Relaxed structures from a DFT study of the reaction Si-H* + Ta(NMe2)5 → Si-NMe2* + TaH(NMe2)4 (ligand's swap with surface hydrogen) on Si(100)-(2×1), with one H on each dimer atom

They can include metastable forms, forms that only their symmetry keeps from distorting, and reference structures, such as a clean host or a free molecule. Many lattices were held, and may come from another functional. Learned potentials proposed many of the starting structures, and made any amorphous part.

A slab (2 C, 29 H, 1 N and 56 Si atoms), relaxed in r2SCAN+rVV10 with the first 32 atoms held:
88
Lattice="10.8715 0 0 0 10.8715 0 0 0 30" pbc="T T F"
H 0.806 0.806 6.005
H 6.239 0.804 6
H 1.912 1.912 6.005
H 7.35 1.914 6
H 3.524 3.524 6.005
H 8.957 3.522 6
H 4.63 4.63 6.005
H 10.068 4.632 6
H 0.804 6.239 6
H 6.242 6.242 6.005
H 7.348 7.348 6.005
H 1.914 7.35 6
H 3.522 8.957 6
H 8.959 8.959 6.005
H 4.632 10.068 6
H 10.066 10.066 6.005
Si 0 0 6.928
Si 5.436 0 6.928
Si 2.718 2.718 6.928
Si 8.154 2.718 6.928
Si 0 5.436 6.928
Si 5.436 5.436 6.928
Si 2.718 8.154 6.928
Si 8.154 8.154 6.928
Si 4.077 1.359 8.287
Si 9.513 1.359 8.287
Si 1.359 4.077 8.287
Si 6.795 4.077 8.287
Si 4.077 6.795 8.287
Si 9.513 6.795 8.287
Si 1.359 9.513 8.287
Si 6.795 9.513 8.287
Si 8.13 0.023 9.643
Si 5.46 2.693 9.642
Si 10.848 2.74 9.641
Si 8.175 5.415 9.643
Si 2.695 5.458 9.641
Si 0.022 8.13 9.641
Si 5.414 8.178 9.642
Si 2.741 10.849 9.641
Si 1.357 1.358 10.915
Si 4.077 4.074 10.913
Si 6.798 6.802 10.919
Si 9.51 9.51 10.915
Si 6.793 1.357 11.085
Si 9.509 4.074 11.079
Si 1.36 6.795 11.08
Si 4.08 9.515 11.079
Si 2.719 2.715 12.229
Si 5.438 5.435 12.224
Si 8.152 8.164 12.241
Si 0 10.865 12.227
Si 8.153 2.715 12.484
Si 10.869 5.431 12.474
Si 2.723 8.155 12.474
Si 5.438 10.867 12.487
Si 9.59 1.277 13.721
Si 3.998 1.433 13.724
Si 1.432 3.999 13.713
Si 6.715 4.154 13.722
Si 4.155 6.72 13.71
Si 9.439 6.864 13.716
Si 6.884 9.456 13.745
Si 1.287 9.585 13.714
Si 2.205 0.504 14.938
Si 0.508 2.211 14.933
Si 4.913 3.238 14.932
Si 3.215 4.94 14.925
Si 7.646 5.945 14.935
Si 5.942 7.648 14.929
Si 10.379 8.644 14.927
Si 8.698 10.373 14.991
H 8.16 2.011 16.216
H 2.577 0.126 16.334
H 0.132 2.593 16.327
H 5.267 2.887 16.339
H 2.84 5.315 16.321
H 8.021 5.569 16.332
H 5.548 7.998 16.326
H 10.776 8.261 16.316
N 8.43 10.837 16.634
C 7.907 1.273 16.984
H 6.812 1.263 17.095
H 8.505 8.855 17.342
C 8.112 9.832 17.636
H 7.027 9.73 17.787
H 8.34 1.613 17.933
H 8.564 10.102 18.599

A slab (2 C, 29 H, 1 N and 56 Si atoms), relaxed in r2SCAN+rVV10 with the first 32 atoms held:
88
Lattice="10.8715 0 0 0 10.8715 0 0 0 30" pbc="T T F"
H 0.806 0.806 6.006
H 6.239 0.804 6
H 1.912 1.912 6.006
H 7.35 1.914 6
H 3.524 3.524 6.006
H 8.957 3.522 6
H 4.63 4.63 6.006
H 10.068 4.632 6
H 0.804 6.239 6
H 6.242 6.242 6.006
H 7.348 7.348 6.006
H 1.914 7.35 6
H 3.522 8.957 6
H 8.959 8.959 6.006
H 4.632 10.068 6
H 10.066 10.066 6.006
Si 0 0 6.928
Si 5.436 0 6.928
Si 2.718 2.718 6.928
Si 8.154 2.718 6.928
Si 0 5.436 6.928
Si 5.436 5.436 6.928
Si 2.718 8.154 6.928
Si 8.154 8.154 6.928
Si 4.077 1.359 8.287
Si 9.513 1.359 8.287
Si 1.359 4.077 8.287
Si 6.795 4.077 8.287
Si 4.077 6.795 8.287
Si 9.513 6.795 8.287
Si 1.359 9.513 8.287
Si 6.795 9.513 8.287
Si 8.131 0.023 9.644
Si 5.461 2.694 9.643
Si 10.848 2.739 9.643
Si 8.177 5.413 9.642
Si 2.696 5.458 9.642
Si 0.024 8.131 9.642
Si 5.414 8.177 9.642
Si 2.74 10.849 9.643
Si 1.354 1.354 10.919
Si 4.078 4.075 10.915
Si 6.797 6.796 10.916
Si 9.514 9.512 10.916
Si 6.798 1.361 11.086
Si 9.508 4.072 11.079
Si 1.361 6.795 11.081
Si 4.082 9.516 11.081
Si 2.718 2.715 12.227
Si 5.439 5.434 12.23
Si 8.158 8.154 12.232
Si 10.864 10.87 12.24
Si 5.442 0 12.487
Si 8.159 2.712 12.49
Si 10.87 5.428 12.472
Si 2.726 8.155 12.476
Si 9.574 1.264 13.744
Si 4 1.436 13.724
Si 1.432 3.998 13.712
Si 6.718 4.151 13.725
Si 4.159 6.723 13.717
Si 9.438 6.859 13.713
Si 6.88 9.436 13.73
Si 1.291 9.584 13.716
Si 2.207 0.506 14.938
Si 0.505 2.21 14.931
Si 4.91 3.241 14.935
Si 3.213 4.941 14.925
Si 7.647 5.941 14.939
Si 5.946 7.646 14.942
Si 10.39 8.631 14.928
Si 8.671 10.317 14.995
H 6.246 0.312 16.139
H 2.584 0.13 16.335
H 0.15 2.604 16.328
H 5.251 2.887 16.343
H 2.838 5.313 16.322
H 8.027 5.559 16.333
H 5.565 8.023 16.336
H 10.784 8.22 16.309
N 8.21 10.615 16.636
C 7.002 0.501 16.908
H 7.191 1.586 16.94
H 10.122 10.245 17.434
C 9.213 10.801 17.673
H 9.483 0.988 17.802
H 6.578 0.204 17.876
H 8.832 10.432 18.634

A slab (2 C, 29 H, 1 N and 56 Si atoms), relaxed in r2SCAN+rVV10 with the first 32 atoms held:
88
Lattice="10.8715 0 0 0 10.8715 0 0 0 30" pbc="T T F"
H 0.806 0.806 6.005
H 6.239 0.804 6
H 1.912 1.912 6.005
H 7.35 1.914 6
H 3.524 3.524 6.005
H 8.957 3.522 6
H 4.63 4.63 6.005
H 10.068 4.632 6
H 0.804 6.239 6
H 6.242 6.242 6.005
H 7.348 7.348 6.005
H 1.914 7.35 6
H 3.522 8.957 6
H 8.959 8.959 6.005
H 4.632 10.068 6
H 10.066 10.066 6.005
Si 0 0 6.928
Si 5.436 0 6.928
Si 2.718 2.718 6.928
Si 8.154 2.718 6.928
Si 0 5.436 6.928
Si 5.436 5.436 6.928
Si 2.718 8.154 6.928
Si 8.154 8.154 6.928
Si 4.077 1.359 8.287
Si 9.513 1.359 8.287
Si 1.359 4.077 8.287
Si 6.795 4.077 8.287
Si 4.077 6.795 8.287
Si 9.513 6.795 8.287
Si 1.359 9.513 8.287
Si 6.795 9.513 8.287
Si 8.13 0.023 9.642
Si 5.46 2.693 9.642
Si 10.848 2.74 9.641
Si 8.175 5.415 9.643
Si 2.696 5.457 9.641
Si 0.023 8.129 9.641
Si 5.414 8.178 9.642
Si 2.741 10.849 9.641
Si 1.359 1.359 10.914
Si 4.077 4.074 10.915
Si 6.799 6.802 10.92
Si 9.511 9.51 10.914
Si 6.793 1.357 11.084
Si 9.508 4.072 11.079
Si 1.36 6.794 11.08
Si 4.081 9.517 11.079
Si 2.719 2.716 12.231
Si 5.438 5.436 12.225
Si 8.154 8.163 12.242
Si 0.001 10.866 12.225
Si 8.152 2.713 12.485
Si 10.87 5.429 12.473
Si 2.725 8.155 12.473
Si 5.44 10.867 12.49
Si 9.59 1.272 13.72
Si 4.001 1.434 13.726
Si 1.429 3.997 13.717
Si 6.716 4.155 13.723
Si 4.156 6.721 13.711
Si 9.441 6.862 13.716
Si 6.888 9.455 13.747
Si 1.291 9.587 13.71
Si 2.206 0.506 14.938
Si 0.503 2.207 14.937
Si 4.911 3.243 14.934
Si 3.213 4.942 14.925
Si 7.647 5.945 14.937
Si 5.944 7.649 14.931
Si 10.392 8.635 14.926
Si 8.71 10.36 14.992
H 7.911 1.944 16.108
H 2.581 0.125 16.332
H 0.122 2.587 16.33
H 5.266 2.9 16.342
H 2.84 5.319 16.321
H 8.022 5.569 16.334
H 5.551 8.001 16.328
H 10.803 8.242 16.308
N 8.437 10.846 16.628
C 7.742 1.216 16.909
H 6.655 1.069 17.007
H 8.776 8.937 17.446
C 8.261 9.868 17.69
H 8.109 1.657 17.845
H 7.2 9.635 17.864
H 8.681 10.253 18.628

A free molecule (8 C, 25 H, 4 N and 1 Ta atoms), relaxed in r2SCAN+rVV10:
38
pbc="F F F"
H 0.286 -0.398 -2.065
Ta 0.065 -0.046 -0.338
C -1.948 -2.026 0.478
N -1.206 -1.576 -0.692
C -1.566 -2.363 -1.847
H -3.035 -1.95 0.316
H -1.699 -1.427 1.359
H -1.724 -3.078 0.713
H -1.011 -2.022 -2.72
H -2.645 -2.289 -2.062
H -1.351 -3.432 -1.687
C 2.906 1.038 -0.799
N 1.488 1.341 -0.728
C 1.202 2.527 -1.52
H 3.142 0.154 -0.204
H 3.5 1.883 -0.418
H 3.232 0.852 -1.834
H 1.765 3.392 -1.137
H 0.138 2.767 -1.488
H 1.489 2.39 -2.574
C -1.042 2.401 1.079
N -1.319 1.28 0.198
C -2.72 1.256 -0.187
H 0.019 2.442 1.331
H -1.623 2.33 2.011
H -1.309 3.355 0.598
H -2.996 2.18 -0.716
H -2.922 0.411 -0.845
H -3.372 1.179 0.697
C 1.691 -0.321 2.199
N 1.128 -0.999 1.047
C 1.412 -2.422 1.067
H 1.478 0.75 2.16
H 1.283 -0.723 3.139
H 2.785 -0.441 2.237
H 2.497 -2.608 1.044
H 1.02 -2.892 1.982
H 0.963 -2.914 0.203
